DFT results

Q: What does r2SCAN on HSE06 geometries give for a defect pair of a Si antisite on the N site and a Si antisite on the N site in beta-N$_4$Si$_3$ (charge +1, spin 1/2, on the N site with 3 Si at a mean 1.73 Å and the N site with 3 Si at a mean 1.73 Å, about C3 symmetry, nucleus: N with 3 Si at 1.78 Å, 2.94 Å from the atom with the most spin) (remark: this charge is never the stable one; in a test radical the isotropic part was over 25% off the all-electron value)?
A: The isotropic hyperfine parameter A$_{iso}$ of ¹⁴N is 7.97 MHz and the ¹⁴N anisotropic hyperfine constant b (A∥ = a + 2b) is 3.08 MHz.

Task: estimate the r2SCAN+rVV10 result for AlN(0001), with three F for every four top Al atoms, after replacing 4.0 N per nm² by 3 F each (1.00 nm² cell) (remark: a rebuilt layer, which a real surface needn't reach; the polar slab has an unscreened field).
Answer: broken backbonds per supercell 2

Task: estimate the ωB97X-D3(BJ) result for the abstraction TS for Ta(CH$_3$)$_3$Cl$_2$(g) + OH(g) → Ta(CH$_2$)(CH$_3$)$_2$Cl$_2$(g) + H$_2$O(g) (along the doublet reaction coordinate).
Answer: d(C–H) of the breaking bond 1.36 Å, Mayer bond order of the breaking C–H bond 0.48, d(O–H) of the forming bond 1.26 Å and MBO of the forming O–H bond 0.43

Task: estimate the r2SCAN on r2SCAN+rVV10 geometries result for reacted EtOH (split into C2H5O (on Ti) and H (on Ti)) on clean Ti(0001) (at a coverage of 0.84/nm²) (remark: other products may be lower).
Answer: electron work function (EWF) with adsorbate 3.93 eV

Q: What does B3LYP-D4/C-PCM give for the earliest transition state on the aqueous H$_2$O$_2$ oxidation path of the In-N bond of the InN cluster In(OH)$_2$(H$_2$O)-NH$_2$ (3 further explicit waters, etchant at 1 mol/L, multistep oxidation; at this point: In-O forms and H transfer)?
A: The indium–nitrogen separation along the bond to the leaving group is 2.253 Å, the imaginary frequency (absolute value) is 1014 cm⁻¹, the incipient In–O bond length is 2.456 Å and the entering group–reaction centre–leaving group angle is 83 degrees.

Task: estimate the DFT-HSE06 result for Sb replacing B in c-AsB (ground-state configuration in each charge state) (remark: not checked against measurements).
Answer: Fermi level above E$_V$ at which the stable charge state changes between +2 and +1, for a hydrostatic volume change of -1.5% 0.989 eV, Fermi level above E$_V$ at which the stable charge state changes between +2 and +1, for a hydrostatic volume change of +1.5% 0.991 eV, ε(+2/+1) − E$_{VBM}$ at -2% (001) biaxial strain, lowest-energy orientation 0.858 eV, ε(+2/+1) − E$_{VBM}$ at +2% (001) biaxial strain, lowest-energy orientation 0.777 eV, ε(+2/+1) − E$_{VBM}$ for the lowest-energy orientation under [110] uniaxial stress at -1% strain 0.904 eV and ε(+2/+1) − E$_{VBM}$ for the lowest-energy orientation under [110] uniaxial stress at +1% strain 0.916 eV

Task: estimate the detailed balance with unit sticking on r2SCAN+rVV10//rev-vdW-DF2 result for atomic F adsorbed on Al/Cu-terminated θ-CuAl2(101) (remark: the same calculation in rev-vdW-DF2 missed its lab check on binding energies).
Answer: log10 of the rate constant for desorption in s⁻¹ at 200 °C -42.6, log10 of the rate constant for desorption in s⁻¹ at 300 °C -32.7 and log10 of the rate constant for desorption in s⁻¹ at 400 °C -25.8

Task: estimate the HSE06 ΔSCF on r2SCAN+rVV10 geometries result for a surface O atom (bonded to 3 Hf, and to Si of the adsorbate; 0.5 Å below the adsorbate-free surface's top heavy atom) beside intact adsorbed Si(OEt)4 on bare monoclinic HfO2(-111) (coverage 0.76 per nm²) (remark: its lab check passed, but had no case like this).
Answer: E$_B$(O 1s) (adsorbate-free surface E$_{vac}$ = 0, calibrated to one experimental line) 536.26 eV and ΔE$_B$(O 1s) relative to the substrate line 0.78 eV

Task: estimate the rev-vdW-DF2//r2SCAN+rVV10 result for the reaction 1/2 N2(g) → N(surface) on initially bare Ru(10-10), after adsorbing 2.2 N per nm² (0.92 nm² cell) (remark: r2SCAN+rVV10 missed its lab check; r2SCAN+rVV10's magnetism here may be an artefact).
Answer: mean ΔE$_{rxn}$ from zero up to this coverage -0.77 eV and ΔE$_r$ averaged over the coverage interval starting at 1.1 nm⁻² and ending at this coverage -0.79 eV

Task: estimate the DFT-r2SCAN result for an In atom (bonded to 5 O at 2.10 to 2.24 Å) in amorphous oxide of In and Zn in the atomic ratio 1:2 (sample 4, generated by quenching, no defect introduced) (remark: such values missed their lab check, which had only other elements; a learned potential made the glass).
Answer: QCC C_Q for In-115 -122 MHz and asymmetry η$_Q$ of the quadrupole coupling tensor 0.57

Task: estimate the HSE06-D3(BJ)//r2SCAN+rVV10 with a ωB97M-V cluster correction result for the etch step (*Ge)2(*GeH)GeH + HF(g) → (*Ge)2GeHF + *GeH2 (HF breaking the Ge-Ge dimer bond) on (2×1)-reconstructed Ge(100) surface with each dimer atom capped by a single H (cell area 1.28 nm²) (remark: r2SCAN+rVV10 missed its lab check on barriers).
Answer: E(TS) − E(adsorbed reactants) 1.59 eV

Q: What does DFT-r2SCAN give for diamond (Fd-3m) with Ge_C defects at a concentration of 2.8×10²¹ cm⁻³ (site fraction 1.56%) (neutral dopants in a periodic supercell, undoped r2SCAN lattice parameters, without SOC) (remark: the same calculation in HSE06 missed its lab check)?
A: The theoretical ΔE$_g$ on doping (host-like band edges) is -0.227 eV.